First-principles data

Compound & System & Theory & Remark & Result \\
\hline
amorphous SiO2 with 4.1 OH per 100 Å² of surface & tricarbonyl(1,3-cyclohexadiene)ruthenium adsorbed on a full inhibitor layer of acetic acid (bound by AcOH + OH* → C2H3O2* + H2O; 3.4 per nm²), 1.45 nm² surface unit cell & transition-state theory on optB88-vdW//r2SCAN+rVV10 & not checked against measurements; one patch of a glass that a learned potential made; the slab has a lower form; with estimated vibrations & Arrhenius activation energy for molecular desorption (250 °C) 0.83 eV; log10 of the rate coefficient for molecular desorption in s⁻¹ at 150 °C 8.2; log10 of the rate coefficient for molecular desorption in s⁻¹ at 250 °C 10.1; log10 of the rate coefficient for molecular desorption in s⁻¹ at 350 °C 11.4 \\
bare Ru(0001) & tetrakis(dimethylamido)hafnium adsorbed on a full inhibitor layer of trichloro(propyl)silane (bound by Si(nPr)Cl3 → SiC3H7Cl* + 2 Cl*; 1.3 per nm²), less one molecule per cell,, 1.57 nm² cell & transition-state theory on r2SCAN+rVV10 & not checked against measurements; the inhibitors move aside, over an unknown barrier; with estimated vibrations & Arrhenius activation energy for molecular desorption (250 °C) 4.13 eV; log10 of the prefactor of molecular desorption in s⁻¹ at 250 °C 23.6; log10 of the rate coefficient for molecular desorption in s⁻¹ at 150 °C -25.7; log10 of the rate coefficient for molecular desorption in s⁻¹ at 250 °C -16.2; log10 of the rate coefficient for molecular desorption in s⁻¹ at 350 °C -9.9 \\
amorphous Si3N4 film surface with NH2 and NH site densities of 4.3 and 4.3 nm⁻², respectively & FC6H4NH2 adsorbed, 1.16 nm² surface unit cell & transition-state theory on HSE06-D3(BJ)//r2SCAN+rVV10 & not checked against measurements; one patch of a glass that a learned potential made; the reference surface relaxed to a lower form; the slab has a lower form & Arrhenius activation energy for molecular desorption (250 °C) 0.88 eV; log10 of the rate coefficient for molecular desorption in s⁻¹ at 150 °C 7.0; log10 of the rate coefficient for molecular desorption in s⁻¹ at 250 °C 9.1; log10 of the rate coefficient for molecular desorption in s⁻¹ at 350 °C 10.4; log10 of the rate coefficient for molecular desorption in s⁻¹ at 450 °C 11.4 \\
amorphous Al2O3 with 7.2 OH per 100 Å² of surface & tetrakis(dimethylamido)hafnium adsorbed on a full inhibitor layer of (dimethylamino)trimethylsilane (bound by SiMe3(NMe2) + H* → SiC3H9* + C2H7N; 2.7 per nm²), less one molecule per cell,, 1.11 nm² surface unit cell & transition-state theory on optB88-vdW//r2SCAN+rVV10 & not checked against measurements; one patch of a glass that a learned potential made; the slab has a lower form; with estimated vibrations & Arrhenius activation energy for molecular desorption (250 °C) 1.27 eV; log10 of the rate coefficient for molecular desorption in s⁻¹ at 150 °C 4.0; log10 of the rate coefficient for molecular desorption in s⁻¹ at 250 °C 6.9; log10 of the rate coefficient for molecular desorption in s⁻¹ at 350 °C 8.8 \\
clean tungsten (110) surface & tetraisopropoxohafnium adsorbed on a full inhibitor layer of aniline (bound by aniline → C6H6N* + ½ H2; 2.0 per nm²), 1.48 nm² surface unit cell & transition-state theory on rev-vdW-DF2//r2SCAN+rVV10 & not checked against measurements; with estimated vibrations & Arrhenius activation energy for molecular desorption (250 °C) 1.70 eV; log10 of the rate coefficient for molecular desorption in s⁻¹ at 150 °C 3.1; log10 of the rate coefficient for molecular desorption in s⁻¹ at 250 °C 7.0; log10 of the rate coefficient for molecular desorption in s⁻¹ at 350 °C 9.6 \\